Computed values

Task: estimate the r²SCAN+rVV10 result for amorphous B0.529C0.114N0.357:H (30 at.% H, density 2.038 g/cm³) (remark: a learned potential made the glass).
Answer: optical relative permittivity ε_opt 4.42 and ε_static 6.76

Task: estimate the r²SCAN+rVV10 result for amorphous zirconium yttrium oxide (Zr0.69Y0.31O1.845) (remark: a learned potential made the glass).
Answer: optical relative permittivity ε_opt 4.44 and ε_static 23.5

Task: estimate the r²SCAN+rVV10 result for amorphous La52Al48 oxynitride with 29% N (remark: a learned potential made the glass).
Answer: optical relative permittivity ε_opt 4.32 and ε_static 21.4

Q: What does r²SCAN+rVV10 give for amorphous As-Ge-Se-Te (28 at.% Ge, 25 at.% Se and 16 at.% Te, balance As) (remark: a learned potential made the glass)?
A: The optical relative permittivity ε_opt is 11.3 and the ε_static is 16.3.

Q: What does r²SCAN+rVV10 give for amorphous In-Al-Si-O (cation ratio In:Al:Si = 88:6:6) (remark: a learned potential made the glass)?
A: The optical relative permittivity ε_opt is 4.28 and the ε_static is 14.7.

Q: What does r²SCAN+rVV10 give for amorphous HfLuON (24.6 at.% Hf, 16.4 at.% Lu, 29.5 at.% O and 29.5 at.% N) (remark: a learned potential made the glass)?
A: The optical relative permittivity ε_opt is 5.56 and the ε_static is 23.8.

Task: estimate the r²SCAN+rVV10 result for amorphous hafnium zirconium lanthanum oxide (Hf0.58Zr0.23La0.19O1.905) (remark: a learned potential made the glass).
Answer: optical relative permittivity ε_opt 4.32 and ε_static 20.8

Task: estimate the r²SCAN+rVV10 result for amorphous Si43N29H28 at 2.331 g/cm³ (remark: a learned potential made the glass).
Answer: optical relative permittivity ε_opt 5.87 and ε_static 9.23